First-principles data

Within r2SCAN meta-GGA, Ag7Te in Fm-3m is found to have an unscreened Drude ħω_p of 5.16 eV, a −ε′/ε″ (633 nm) of 1.5, an opaque-surface solar absorptance α_sol of 26 %, a visible light transmittance of a 10 nm film of 35 % and a mean imaginary dielectric constant ε₂ due to interband transitions at wavelengths of 800 to 2500 nm of 59.
Within r2SCAN meta-GGA, MgAg4Au5 in P4/mmm is found to have an unscreened Drude ħω_p of 7.42 eV, a minimum principal-axis bare plasma energy ħω_p,min of 7.18 eV, a −ε′/ε″ (633 nm) of 2.8, an opaque-surface solar absorptance α_sol of 18 %, a visible light transmittance of a 10 nm film of 46 % and a spectral width of the hyperbolic regime of 0.00 eV.
Ca2CuN in Cmcm was studied in r2SCAN meta-GGA, where its unscreened Drude ħω_p equals 2.50 eV, its minimum principal-axis bare plasma energy ħω_p,min equals 0.27 eV, its lowest volume plasmon energy E_p equals 1.08 eV, its energy width of the transparent range above the plasmon equals 0.00 eV, its opaque-surface solar absorptance α_sol equals 55 % and its visible light transmittance of a 10 nm film equals 42 %.
Within r2SCAN meta-GGA, FeCo3Al4 in P4/mmm is found to have an unscreened Drude ħω_p of 3.33 eV, a minimum principal-axis bare plasma energy ħω_p,min of 3.24 eV, a lowest volume plasmon energy E_p of 20.18 eV, an opaque-surface solar absorptance α_sol of 48 %, a visible light transmittance of a 10 nm film of 27 % and a spectral width of the hyperbolic regime of 0.00 eV.
Within r2SCAN meta-GGA, Ba2CdGa7 in P-4m2 is found to have an unscreened Drude ħω_p of 3.93 eV, a minimum principal-axis bare plasma energy ħω_p,min of 2.68 eV, a lowest volume plasmon energy E_p of 11.60 eV, a −ε′/ε″ (633 nm) of 0.05, an opaque-surface solar absorptance α_sol of 39 % and a visible light transmittance of a 10 nm film of 19 %.
Within r2SCAN+rVV10, CaLa5S6 in C2/m is found to have an unscreened Drude ħω_p of 4.02 eV, a minimum principal-axis bare plasma energy ħω_p,min of 3.84 eV, a lowest volume plasmon energy E_p of 2.17 eV, an energy width of the transparent range above the plasmon of 0.00 eV, a −ε′/ε″ (633 nm) of 1.1 and an opaque-surface solar absorptance α_sol of 41 %.
Ag3ZnSn in P21/m was studied in r2SCAN meta-GGA, where its unscreened Drude ħω_p equals 6.68 eV, its minimum principal-axis bare plasma energy ħω_p,min equals 6.13 eV, its lowest volume plasmon energy E_p equals 8.90 eV, its −ε′/ε″ (633 nm) equals 1.1, its opaque-surface solar absorptance α_sol equals 23 % and its visible light transmittance of a 10 nm film equals 28 %.
Within r2SCAN+rVV10, Y3Te2Se in I4/mmm is found to have an unscreened Drude ħω_p of 4.37 eV, a minimum principal-axis bare plasma energy ħω_p,min of 1.62 eV, a lowest volume plasmon energy E_p of 2.29 eV, an energy width of the transparent range above the plasmon of 0.00 eV, a −ε′/ε″ (633 nm) of 0.94 and an opaque-surface solar absorptance α_sol of 43 %.
Hf2Zn in I4/mmm was studied in r2SCAN meta-GGA, where its unscreened Drude ħω_p equals 4.30 eV, its minimum principal-axis bare plasma energy ħω_p,min equals 3.30 eV, its lowest volume plasmon energy E_p equals 15.97 eV, its opaque-surface solar absorptance α_sol equals 47 %, its visible light transmittance of a 10 nm film equals 20 % and its spectral width of the hyperbolic regime equals 0.00 eV.
Within r2SCAN+U, SrCeTi2O6 in I-42m is found to have an unscreened Drude ħω_p of 2.58 eV, a minimum principal-axis bare plasma energy ħω_p,min of 2.44 eV, a lowest volume plasmon energy E_p of 1.28 eV, an energy width of the transparent range above the plasmon of 0.00 eV, an opaque-surface solar absorptance α_sol of 79 % and a visible light transmittance of a 10 nm film of 92 %.
Within r2SCAN meta-GGA, YbPd3 in Pm-3m is found to have an unscreened Drude ħω_p of 3.87 eV, a lowest volume plasmon energy E_p of 9.11 eV, an opaque-surface solar absorptance α_sol of 50 %, a visible light transmittance of a 10 nm film of 33 % and a mean imaginary dielectric constant ε₂ due to interband transitions at wavelengths of 800 to 2500 nm of 18.
Ca2Cu3Ga4Si in P-4m2 was studied in r2SCAN meta-GGA, where its unscreened Drude ħω_p equals 5.49 eV, its minimum principal-axis bare plasma energy ħω_p,min equals 4.24 eV, its lowest volume plasmon energy E_p equals 13.72 eV, its −ε′/ε″ (633 nm) equals 0.10, its opaque-surface solar absorptance α_sol equals 36 % and its visible light transmittance of a 10 nm film equals 27 %.